DFT results

crystal, symmetry, system, functional, 4ph scattering rate Γ_4ph normalised by the total rate for heat-carrying modes at room temperature (BTE with r2SCAN force constants) [%], "phonon mean free path at which the normalized cumulative κ_L reaches 0.5 (BTE with r2SCAN, T = 300 K) [nm]"
monoclinic Y4Al2O9, -, temperature: 300, r2SCAN, 12.9, 36.1
Au2In2Mo9Se11, C2/c, temperature: 300, r2SCAN, 23.8, 1.1
MnIr2Se4, Fd-3m, temperature: 300, r2SCAN, 4.0, 191.5
CrVO4-type VPO4, Cmcm, temperature: 300, r2SCAN, 3.3, 47.4